Calculated properties

Mg2IrAl3 (P63/mmc)
functional: MS-PBEl
near-Fermi-level density of states (DOS, window half-width ≈ 0.4 eV): 0.394 states/eV per atom

ordered Hf0.5Zr0.5O2 (I41md), substitutional scandium impurity at the hafnium site (Sc_{Hf}), substituted fraction x = 1/4
functional: r2SCAN+rVV10
remark: doubtful: the cells may differ in a second way, such as a distortion that only some of them made, so their differences needn't come from the stated change
largest atomic spin magnetic moment: 0.530 Bohr magnetons

BiGaSe3 (P21/m), (110) surface, 13.9 Å thick film
functional: PBEsol
ionization potential: 5.76 eV

Al2As2In2NP (Pmm2)
functional: HSE06
remark: doubtful: it includes the strain energy of another functional's geometry
ΔHf: -0.36 eV/atom

tetragonal Cl3CsSr, (100) surface, 7.8 Å thick film
functional: HSE06
ionization potential: 7.65 eV

AuSn3Sb (P21/c), (001) surface, 12.0 Å film
functional: r²SCAN
remark: doubtful: it includes the strain energy of another functional's geometry
specific surface energy: 0.36 J m-2

CdPbSe4Zn2 (I-4), substitutional indium impurity at the lead site (In_{Pb}), substituted fraction x = 1/4
functional: PBEsol
computed HOMO-LUMO gap: 0.000 eV

WMoS3Te (Pm)
functional: TASK
remark: doubtful
electron effective mass m*: 0.66 m0

RbKAlF5 (Pmmm), neutral K vacancy, 32-atom cell, from the pure elements
functional: PBEsol
energy of formation: 6.61 eV

Al3La9O2 (P-3m1), substitutional carbon impurity at the oxygen site (C_{O}), substituted fraction x = 1/4
functional: r2SCAN+D3(BJ)-ATM
near-Fermi-level density of states (DOS, window half-width ≈ 0.4 eV): 0.810 states/eV per atom

Mo2S5Se5W3 (Cm)
functional: r2SCAN+D3(BJ)
computed largest Eg near the Fermi energy: 1.068 eV
computed HOMO-LUMO gap: 1.068 eV

C4NbTa2Ti (P4/mmm)
functional: PBEsol
near-Fermi-level density of states (DOS, window half-width ≈ 0.4 eV): 0.316 states/eV per atom